Simulation summary

Experimentally, CdF2 (Fm-3m) has an electronic permittivity of 2.4 (fluorite, 80 K) and a refractive index of 1.56 (C1 (fluorite), at 589 nm). Within RPBE, fluorite CdF2 is found to have a minimum optical phonon frequency ω_min at the Γ point (imaginary modes negative) of 175.5 1/cm, a direction-averaged optical dielectric constant of 2.771, an isotropically averaged refractive index n(λ → ∞) of 1.665 and a birefringence n∥ − n⊥ relative to the optic axis of 0.000.
wurtzite CdTe in P63mc was studied in PET-OMat-S+D3(BJ) (machine-learned potential), where its minimum optical phonon frequency ω_min at the Γ point (imaginary modes negative) equals 24.60 1/cm.